Crystal & Case & Functional & Remark & log10 of the unimolecular rate constant in s⁻¹ at 25 °C, adsorbed state to transition state & log10 of the unimolecular rate constant in s⁻¹ at 250 °C, adsorbed state to transition state \\
\hline
α-cristobalite SiO2(101) with 4.9 single silanols per nm² & etch step (*O)3Si(OH) + HF(g) + H2O(g) → (*O)2SiF(OH) + *OH + H2O(g) (HF breaking the Si-O back bond, with H2O as the proton's relay), 1.63 nm² cell & transition-state theory on r²SCAN+rVV10 & this method missed its lab check on barriers; the products lie above the transition state & -8.0 & 0.7 \\